DFT results

| Formula | Symmetry | Case | Theory | DOS near E$_F$ (about ±0.4 eV) [states/eV per atom] |
|---|---|---|---|---|
| Sn5HgSe6 | C2/m | neutral Sn vacancy (site 3 of 3), 36-atom cell | LDA | 0.336 |
| fluorite-type PtIn$_2$ | - | - | OFR2 | 0.383 |